Simulation summary

Calculations on Nb2Te2S (P21/m, #11) with linear response in PBEsol, with spin-orbit coupling yield an electron-phonon coupling λ, with spin-orbit coupling of 0.45. Calculations on NaNbO2 (P63/mmc) with r²SCAN yield an electronic permittivity by r2SCAN of 7.73. With r²SCAN+rVV10, we obtain for TlSr4O5 (I4/m, #87) a volume of 16.8 Å³ per atom. With Boltzmann equation in the hybrid HSE06, we obtain for PbSb2O6-type CaSb2O6 (P-31m) (temperature: 300) a mean lattice thermal conductivity at 300 K by the Boltzmann equation in HSE06 of 13.10 W/(m K), a lattice thermal conductivity in its worst direction at 300 K by the Boltzmann equation in HSE06 of 5.53 W/(m K), a ratio of the best direction's lattice thermal conductivity to the worst's at 300 K by the Boltzmann equation in HSE06 of 3.06, a mean width of the phonons, as a share of their frequency, at 300 K by the Boltzmann equation in HSE06 of 0.84 % and a share of the lattice thermal conductivity that is tunnelling between modes at 300 K by the Boltzmann equation in HSE06 of 1.58 %.